Computed values

When Ca2SnTiO6 in Amm2 is calculated with GGA-PBE, the density is 4.377 g/cm³, the mean distance to the nearest neighbour is 2.009 Å, the lattice constant a is 7.884 Å, the lattice constant b is 5.637 Å, the lattice constant c is 5.851 Å and the mean distance from the Ca site to its 5 nearest neighbours is 2.513 Å.

We ran GGA-PBEsol on ZnSe and found that its density is 5.340 g/cm³, its mean distance to the nearest neighbour is 2.443 Å, its lattice constant a is 5.642 Å and its mean distance from the Se site to its 4 nearest neighbours is 2.443 Å. As measured, it has a density of 5.3 g/cm³ (cubic) and a = 5.65 Å (zinc blende).

When NaS2 in P6_3/mmc is calculated with PBE+D3(BJ), the density is 2.589 g/cm³, the mean distance to the nearest neighbour is 2.639 Å, the lattice constant a is 3.362 Å, the lattice constant c is 11.41 Å and the shortest distance from Na to another atom is 2.802 Å. When NaS2 (I-42d) is measured, the density is 2.08 g/cm³.

We ran GGA-PBE on CaMgHf2P4 in P4/mmm and found that its density is 5.835 g/cm³, its mean distance to the nearest neighbour is 2.674 Å, its lattice constant a is 5.386 Å, its lattice constant c is 5.348 Å and its mean distance from the Hf site to its 6 nearest neighbours is 2.687 Å.